First-principles data

compound  system  method  remark  solute contribution to the specific grain boundary resistance [fΩ m²]  specific resistance (resistance × area) [fΩ m²]  1 − T̄ (T̄ = mean electron transmission probability) [%]  area-normalized Landauer conductance [×10¹⁵ S/m²]
Mg at the (10-13)[1-210] symmetric tilt boundary in hexagonal close-packed Ru  substituting for Ru, 1.5 solute atoms per nm²  PBEsol + Landauer transport  the same calculation in r2SCAN missed its lab check on pure metals' clean boundaries; may not be converged  0.116  0.436  43.3  0.9929
tin impurity at the Σ5 (310)[001] symmetric tilt boundary in fcc iridium  substituting for Ir, 4.28 solute atoms per nm²  LAK + Landauer transport  the same calculation in r2SCAN missed its lab check on pure metals' clean boundaries; the solute changed the boundary's structure; may not be converged  0.062  0.882  64.0  0.7256